First-principles data

TASK run on O vacancy near the amorphous HfO₂/amorphous In₂O₃ interface, 0.6 angstroms inside the In₂O₃ (amorphous) from interface 1 (remark: one site in one model; one charge is only metastable; the glass itself may hold the carrier; includes a wider rearrangement of the stack; a lower structure may be missing; the same calculation in HSE06 missed its lab check) finished: thermodynamic transition level ε(+2/+1) relative to the valence band maximum of amorphous In₂O₃ = 2.65 eV